compound	system	functional	remark	(+3/+1) charge transition level above the VBM of orthorhombic Hf0.5Zr0.5O2 [eV]
(V_O + H) near the interface of amorphous SiO2 with overlying orthorhombic Hf0.5Zr0.5O2(100)	0.3 Å into the orthorhombic Hf0.5Zr0.5O2 from interface 2	HSE06	one site in one model; the passivant doesn't stay bonded at the defect; a nearby site is lower; a lower state of another sort isn't counted; includes a wider rearrangement of the stack; its depth differs with its charge; this method missed its lab check	2.84